First-principles data

crystal; symmetry; case; method; result
Mg2RhAu; Fm-3m; (110) surface, 6.7 Å film; r2SCAN; "avg. NN distance rNN 2.684 Å; geometric slab thickness excluding atomic radii 4.703 Å; closest atom–atom distance 2.610 Å"
(110) ordered YGa0.2Al0.8 surface; P4/mmm, tetragonal; 10.1 Å thin film; r2SCAN; "avg. NN distance rNN 3.088 Å; geometric slab thickness excluding atomic radii 8.151 Å; closest atom–atom distance 3.049 Å"
(111) cobalt surface; Fm-3m, cubic; 10.0 Å thin film; PBEsol; "avg. NN distance rNN 2.411 Å; geometric slab thickness excluding atomic radii 7.923 Å; closest atom–atom distance 2.403 Å"
(100) InSn3 surface; I4/mmm, tetragonal; 7.0 Å thin film; PBEsol; "avg. NN distance rNN 3.236 Å; geometric slab thickness excluding atomic radii 4.864 Å; closest atom–atom distance 3.197 Å"
CuAlSe2; R3m; (11-20) surface, 11.9 Å film; r2SCAN; "avg. NN distance rNN 2.353 Å; geometric slab thickness excluding atomic radii 10.96 Å; closest atom–atom distance 2.293 Å"
(100) B2IrNi3 surface; C2/m, monoclinic; 11.3 Å thin film; r2SCAN; "avg. NN distance rNN 2.083 Å; geometric slab thickness excluding atomic radii 9.881 Å; closest atom–atom distance 2.044 Å"
(010) BiCsN surface; C2/m, monoclinic; 8.1 Å thin film; r2SCAN; "avg. NN distance rNN 2.484 Å; geometric slab thickness excluding atomic radii 5.794 Å; closest atom–atom distance 1.108 Å"
Ta3Mo; -; (001) film, about 11 Å thick ({332} on the underlying cubic axes), with W for the outermost Ta; PBEsol; "avg. NN distance rNN 2.641 Å; vertical distance between the top and bottom atoms 9.579 Å; first-neighbor distance from a substitutional site to the film's host atoms 2.479 Å"
(10-10) Nb2Ru6TaTi3 surface; P-3m1, trigonal; 3.8 Å thin film; r2SCAN; "avg. NN distance rNN 2.421 Å; geometric slab thickness excluding atomic radii 2.322 Å; closest atom–atom distance 2.305 Å"
(110) Pt3Sb2 surface; Ibam, orthorhombic; 11.1 Å thin film; r2SCAN; "avg. NN distance rNN 2.594 Å; geometric slab thickness excluding atomic radii 10.13 Å; closest atom–atom distance 2.542 Å"
(100) GeIn2Pd5 surface; Pbam, orthorhombic; 11.2 Å thin film; r2SCAN; "avg. NN distance rNN 2.570 Å; geometric slab thickness excluding atomic radii 10.00 Å; closest atom–atom distance 2.419 Å"
(10-11) CTi4 surface; R-3m, rhombohedral; 10.3 Å thin film; r2SCAN; "avg. NN distance rNN 2.337 Å; geometric slab thickness excluding atomic radii 9.326 Å; closest atom–atom distance 2.024 Å"
(11-20) BaFeO6Te surface; P312, trigonal; 7.6 Å thin film; r2SCAN; "avg. NN distance rNN 1.937 Å; geometric slab thickness excluding atomic radii 7.876 Å; closest atom–atom distance 1.649 Å"
La3AuAg3; Imm2; (010) surface, 9.4 Å film; r2SCAN; "avg. NN distance rNN 2.945 Å; geometric slab thickness excluding atomic radii 7.296 Å; closest atom–atom distance 2.764 Å"
(11-20) MgNSc2 surface; P63/mmc, hexagonal; 4.8 Å thin film; r2SCAN; "avg. NN distance rNN 2.325 Å; geometric slab thickness excluding atomic radii 3.201 Å; closest atom–atom distance 2.026 Å"
(11-20) Au2CoCuSn4 surface; P3m1, trigonal; 4.1 Å thin film; r2SCAN; "avg. NN distance rNN 2.576 Å; geometric slab thickness excluding atomic radii 2.962 Å; closest atom–atom distance 2.457 Å"
(010) CoScSi2Ti surface; C2/m, monoclinic; 7.7 Å thin film; r2SCAN; "avg. NN distance rNN 2.366 Å; geometric slab thickness excluding atomic radii 6.529 Å; closest atom–atom distance 2.135 Å"
SrNiF6; R-3m; (11-20) surface, 7.1 Å film; HSE06; "avg. NN distance rNN 1.862 Å; geometric slab thickness excluding atomic radii 6.111 Å; closest atom–atom distance 1.743 Å"
(100) Ag3Zr4 surface; I4/mmm, tetragonal; 5.0 Å thin film; r2SCAN; "avg. NN distance rNN 2.933 Å; geometric slab thickness excluding atomic radii 3.525 Å; closest atom–atom distance 2.869 Å"
(100) AuBaIn3 surface; I4mm, tetragonal; 7.1 Å thin film; r2SCAN; "avg. NN distance rNN 2.945 Å; geometric slab thickness excluding atomic radii 5.136 Å; closest atom–atom distance 2.742 Å"
(001) Al6NbTi5 surface; Immm, orthorhombic; 17.8 Å thin film; r2SCAN; "avg. NN distance rNN 2.791 Å; geometric slab thickness excluding atomic radii 15.88 Å; closest atom–atom distance 2.764 Å"
(110) GePdY2 surface; P21/m, monoclinic; 10.0 Å thin film; r2SCAN; "avg. NN distance rNN 2.782 Å; geometric slab thickness excluding atomic radii 9.409 Å; closest atom–atom distance 2.548 Å"
(100) AgAuSc surface; P4/nmm, tetragonal; 8.8 Å thin film; r2SCAN; "avg. NN distance rNN 2.780 Å; geometric slab thickness excluding atomic radii 7.080 Å; closest atom–atom distance 2.727 Å"
In5AlAs6; P31m; (10-10) surface, 6.4 Å film; HSE06; "avg. NN distance rNN 2.571 Å; geometric slab thickness excluding atomic radii 4.795 Å; closest atom–atom distance 2.495 Å"
(110) Co3CuPt4 surface; P4/mmm, tetragonal; 5.7 Å thin film; r2SCAN; "avg. NN distance rNN 2.614 Å; geometric slab thickness excluding atomic radii 3.823 Å; closest atom–atom distance 2.585 Å"
La2Sc3; R-3m; (11-20) surface, 5.1 Å film; r2SCAN; "avg. NN distance rNN 3.191 Å; geometric slab thickness excluding atomic radii 3.714 Å; closest atom–atom distance 2.987 Å"
(100) AlGa2In2N5 surface; C2, monoclinic; 7.4 Å thin film; r2SCAN; "avg. NN distance rNN 1.912 Å; geometric slab thickness excluding atomic radii 7.117 Å; closest atom–atom distance 1.833 Å"
(001) Ag8In2Sn surface; C2/m, monoclinic; 12.7 Å thin film; r2SCAN; "avg. NN distance rNN 2.881 Å; geometric slab thickness excluding atomic radii 11.78 Å; closest atom–atom distance 2.803 Å"
Sc5CoAg4; P4/mmm; (110) surface, 9.2 Å film; r2SCAN; "avg. NN distance rNN 2.780 Å; geometric slab thickness excluding atomic radii 7.439 Å; closest atom–atom distance 2.545 Å"
LiYCu2P2; -; (10-10) film, about 14 Å thick, with Ag for the outermost Cu; PBEsol; "avg. NN distance rNN 2.445 Å; vertical distance between the top and bottom atoms 13.09 Å; first-neighbor distance from a substitutional site to the film's host atoms 2.503 Å"
(100) Br5Cs2MoO surface; I4mm, tetragonal; 7.5 Å thin film; HSE06; "avg. NN distance rNN 2.592 Å; geometric slab thickness excluding atomic radii 7.074 Å; closest atom–atom distance 1.657 Å"
(001) alpha-CV2 surface; -; 7.5 Å thin film; r2SCAN; "avg. NN distance rNN 1.974 Å; geometric slab thickness excluding atomic radii 5.990 Å; closest atom–atom distance 1.948 Å"